{"formula": "LuYO3", "sg": "P3m1", "case": "P3m1 site ordering, fraction of unlike pairs = 50%", "xc": "vdW-DF-cx", "remark": "doubtful: it includes the strain energy of another functional's geometry", "relative energy taking the P3m1 atomic ordering with 33% unlike-species pairs as zero [meV/atom]": -1.424}
{"formula": "BAlN2", "sg": "P3m1", "xc": "RPBE", "computed direct band gap [eV]": 4.761}
{"formula": "Hg3Cd2MgSe6", "sg": "P3m1", "case": "uniaxially strained by +2% along [1-100]", "xc": "PET-OMat-S (machine-learned potential)", "strain energy [meV/atom]": 1.612, "tension-positive uniaxial stress [GPa]": 0.866}
{"formula": "Cr3Li2O7", "sg": "P2_1/m", "xc": "PBE+U", "formation energy from the elements [eV per atom]": -2.05}
{"formula": "GeSi3C3Sn", "sg": "P3m1", "xc": "rev-vdW-DF2", "mean atomic volume [A^3/atom]": 14.3}
{"formula": "η-AuSn4", "sg": "Ccce", "xc": "WC", "remark": "doubtful", "N(E) within ~0.2 eV of E_F [states/eV per atom]": 0.481}
{"formula": "Hf3Sb2S3", "sg": "P-62m", "xc": "PET-OMAD-S (machine-learned potential)", "C44 [GPa]": 35.62}
{"formula": "NbLi2Se2", "sg": "P-4m2", "case": "P-4m2 site ordering, fraction of unlike pairs = 100%", "xc": "DFT (r2SCAN)", "length of lattice vector a [Å]": 4.176, "c-axis lattice parameter [Å]": 6.086, "volumetric mass density [g cm⁻³]": 4.142, "⟨d_NN⟩ [Å]": 2.562}
{"formula": "Sn4SrBa3O12", "sg": "Pmm2", "case": "uniaxially strained by +1.2% along [100]", "xc": "DFT (PBE)", "computed bandgap [eV]": 1.24}
{"formula": "SbAs7", "sg": "Pm", "case": "+1% isotropic strain within the (100) plane", "xc": "DFT-LDA", "remark": "doubtful", "N(E) within ~0.2 eV of E_F [states/eV per atom]": 0.104}
{"formula": "LuSi2TaO8", "sg": "I-4", "case": "-1.2% isotropic strain within the (001) plane", "xc": "DFT (PBEsol)", "computed bandgap [eV]": 3.41}
{"formula": "Zr3SiO8", "sg": "R-3m", "xc": "SCAN", "computed bandgap [eV]": 3.10}